{"formula": "tetragonal AlMg2CuSe4", "sg": "I-4", "xc": "r2SCAN+rVV10", "density [g/cm³]": 4.01, "energy above competing phases [meV/atom]": 23, "cohesive energy [eV/atom]": 3.87}
{"formula": "orthorhombic ZnLa2O4", "sg": "Cmce", "xc": "r2SCAN+rVV10", "net moment [μB per atom]": 0.00}
{"formula": "cubic Ag3KS2", "sg": "Fd-3m", "xc": "BSE on r2SCAN", "linear dichroism of the S K edge [Mb]": 0.00, "depth of the S K edge's first peak under the conduction band by the Bethe-Salpeter equation [eV]": -0.1}
{"formula": "cubic Zr6ScN8", "sg": "Fm-3m", "xc": "linear response in r2SCAN", "electron-phonon coupling λ": 0.47}
{"formula": "tetragonal Zn2GeSe4", "sg": "I-42m", "xc": "PBEsol, with HSE06's band energies", "weighted electron mobility, the mobility times the density-of-states mass to the power 3/2 [cm²/(V s)]": 37, "weighted hole mobility, the mobility times the density-of-states mass to the power 3/2 [cm²/(V s)]": 46, "hole mobility in the basal plane, where the crystal is tetragonal, trigonal or hexagonal [cm²/(V s)]": 34, "electron mobility along c, where the crystal is tetragonal, trigonal or hexagonal [cm²/(V s)]": 320, "ambipolar mobility [cm²/(V s)]": 67}
{"formula": "alpha-Tl2Te2O5", "xc": "DD-RSH-CAM with r2SCAN's spin-orbit coupling", "calculated band gap [eV]": 3.87}
{"formula": "monoclinic GaHg2AgSe2S2", "sg": "Cm", "xc": "r2SCAN+rVV10", "density [g/cm³]": 6.71, "energy above competing phases [meV/atom]": 99, "cohesive energy [eV/atom]": 2.74}
{"formula": "rhombohedral MoF3", "sg": "R-3c", "xc": "r2SCAN+U", "net moment [μB per atom]": 0.00}